Q: What does MS-PBEl give for tetragonal Hf₃Si₂ (No. 127) (-0.5% biaxial strain in the (001) plane)?
A: The electronic density of states near the Fermi level (within about 0.2 eV) is 0.690 states/eV per atom, the energy relative to the unstrained structure is 0.737 meV/atom and the mean in-plane stress (negative in compression) is -1.363 GPa.

Q: What does LDA (VWN) give for tetragonal Fe₂CoGe (No. 123) (+1% biaxial strain in the (100) plane)?
A: The electronic density of states near the Fermi level (within about 0.2 eV) is 0.989 states/eV per atom, the mean Fermi speed is 1.773 10⁵ m/s, the spin polarisation in the vicinity of the Fermi level is -70.73 % and the max. atomic spin moment ms is 2.343 μB.

Q: What does LDA give for hexagonal ZrNi₂Ge (No. 194)?
A: The electronic density of states near the Fermi level (within about 0.2 eV) is 0.692 states/eV per atom.

Q: What does revTPSS give for ZrTiNbN3 (P3m1)?
A: The electronic density of states near the Fermi level (within about 0.2 eV) is 0.403 states/eV per atom.

Task: estimate the r²SCAN result for WRh (Pmma) (+1.2% biaxial strain in the (010) plane).
Answer: electronic density of states near the Fermi level (within about 0.2 eV) 0.723 states/eV per atom, mean Fermi speed 5.337 10⁵ m/s, energy relative to the unstrained structure 8.582 meV/atom and mean in-plane stress (negative in compression) 7.832 GPa

Q: What does rVV10 give for TiSnTe4 (P3m1)?
A: The electronic density of states near the Fermi level (within about 0.2 eV) is 0.668 states/eV per atom.

Task: estimate the r²SCAN result for tetragonal MoPt₂Zn (No. 123) (on the lattice of MoRh2Zn).
Answer: electronic density of states near the Fermi level (within about 0.2 eV) 0.590 states/eV per atom and mean Fermi speed 4.270 10⁵ m/s

Q: What does WC give for tetragonal Ag₂MnPbSe₄ (No. 121) (remark: doubtful: it relaxed to a cell whose proportions differ from the given one's by over 8%)?
A: The electronic density of states near the Fermi level (within about 0.2 eV) is 0.438 states/eV per atom, the spin polarisation in the vicinity of the Fermi level is 63.72 % and the max. atomic spin moment ms is 3.614 μB.

Task: estimate the LDA result for trigonal VSnS₂Se₂ (No. 164) (+1% biaxial strain in the (0001) plane).
Answer: electronic density of states near the Fermi level (within about 0.2 eV) 0.384 states/eV per atom, spin polarisation in the vicinity of the Fermi level 71.34 % and max. atomic spin moment ms 1.134 μB

Q: What does r²SCAN give for rhombohedral Ir₄NiSi₂ (No. 166)?
A: The electronic density of states near the Fermi level (within about 0.2 eV) is 0.554 states/eV per atom.

Q: What does HSE06 give for WMoSiGe3 (Amm2)?
A: The electronic density of states near the Fermi level (within about 0.2 eV) is 0.065 states/eV per atom.

Task: estimate the HSE06 result for A15 niobium-three-tin (No. 223) (+1.6% uniaxial strain along [001], other dimensions held).
Answer: electronic density of states near the Fermi level (within about 0.2 eV) 1.013 states/eV per atom

Task: estimate the SCAN result for cubic Au₃Cu (No. 221) (-2% biaxial strain in the (110) plane) (remark: doubtful: the k-mesh, or the interpolation on it, may be too coarse).
Answer: electronic density of states near the Fermi level (within about 0.2 eV) 0.285 states/eV per atom and mean Fermi speed 8.797 10⁵ m/s

Task: estimate the GGA-PBEsol result for cubic Ta₃W₅ (No. 229).
Answer: electronic density of states near the Fermi level (within about 0.2 eV) 0.476 states/eV per atom, VRH shear modulus G 109.9 GPa, aggregate Young's modulus Y (VRH) 291.6 GPa, elastic stiffness constant C11 445.7 GPa, elastic stiffness constant C12 198.5 GPa and elastic stiffness constant C44 101.6 GPa

Task: estimate the r²SCAN result for rhombohedral AgInSeTe (No. 160).
Answer: electronic density of states near the Fermi level (within about 0.2 eV) 0.051 states/eV per atom

Task: estimate the optB88-vdW result for vanadium aluminium carbide MAX phase (-3% uniaxial strain along [11-20]).
Answer: electronic density of states near the Fermi level (within about 0.2 eV) 0.572 states/eV per atom, energy relative to the unstrained structure 10.08 meV/atom and longitudinal stress in uniaxial tension (+) or compression (−) -9.149 GPa

Q: What does HSE06 give for tetragonal RuPt₂ (No. 139)?
A: The electronic density of states near the Fermi level (within about 0.2 eV) is 1.034 states/eV per atom and the mean Fermi speed is 4.751 10⁵ m/s.

Task: estimate the HSE06 result for orthorhombic La₂Zn₂Sn (No. 71).
Answer: electronic density of states near the Fermi level (within about 0.2 eV) 0.768 states/eV per atom

Task: estimate the LDA (VWN) result for orthorhombic CaLaPt₄ (No. 71).
Answer: electronic density of states near the Fermi level (within about 0.2 eV) 0.819 states/eV per atom

Q: What does GGA-PBEsol give for cubic Ba₂BiO₆ (No. 225) (remark: doubtful: a missing or small moment may come from starting with too little spin, or none)?
A: The electronic density of states near the Fermi level (within about 0.2 eV) is 1.348 states/eV per atom.

Task: estimate the HSE06 result for trigonal BaLaIr (No. 156).
Answer: electronic density of states near the Fermi level (within about 0.2 eV) 0.435 states/eV per atom, mean Fermi speed 4.602 10⁵ m/s, VRH shear modulus G 8.86 GPa, aggregate Young's modulus Y (VRH) 23.28 GPa, elastic stiffness constant C11 55.44 GPa and elastic stiffness constant C12 20.28 GPa

Task: estimate the r²SCAN result for tetragonal Cu₃Sc (No. 139).
Answer: electronic density of states near the Fermi level (within about 0.2 eV) 0.406 states/eV per atom, mean Fermi speed 5.423 10⁵ m/s, unscreened plasma energy averaged over polarisation directions 5.043 eV, in-plane Drude plasma frequency 5.577 eV, intraband plasma frequency ωp (E ∥ c) 3.751 eV and orientationally averaged ρλ figure of merit 11.94 10⁻¹⁶ Ω m²

Task: estimate the vdW-DF-cx result for tetragonal NiCu₂Si (No. 119).
Answer: electronic density of states near the Fermi level (within about 0.2 eV) 0.425 states/eV per atom and mean Fermi speed 6.756 10⁵ m/s

Task: estimate the r²SCAN+rVV10 result for cubic Sn₇C (No. 215) (+3% shear strain between [001] and [110]).
Answer: electronic density of states near the Fermi level (within about 0.2 eV) 0.287 states/eV per atom, energy relative to the unstrained structure 2.059 meV/atom and shear stress component 0.771 GPa